Calculated properties

| Crystal | Case | Method | Remark | Energy of the initial state with respect to a lone neutral passivated site and a free HCl molecule [eV] | TS energy vs. isolated neutral passivated site + HCl(g) [eV] | Final-state energy relative to the isolated neutral passivated site and gas-phase HCl [eV] | ΔE(∞), reactants and products each at infinite separation [eV] |
|---|---|---|---|---|---|---|---|
| a Si dangling bond (backed by two O and one Si) near the interface of SiO2 on Si(001) (model 2) | 0.9 Å into the amorphous SiO2 from interface 1, total charge 0, reaction: Si-H + HCl → Si-Cl + H2 | RPBE | one path at one site in one model; not checked against measurements | 0.49 | 1.93 | 0.68 | -0.36 |